First-principles data

When interstitial In near the interface of amorphous SiO2 on amorphous InGaZnO4 (model 2) (3.7 Å into the amorphous SiO2 from interface 2, bonded to 4 O at charge +3, bonded to 1 O at charge +1) is calculated with HISS (remark: one site in one model; one charge is only metastable; includes a wider rearrangement of the stack; not converged with the cell's size; an unsure charge correction; the same calculation in HSE06 missed its lab check), the (+3/+2) charge transition level above the a-InGaZnO4 VBM is 3.65 eV.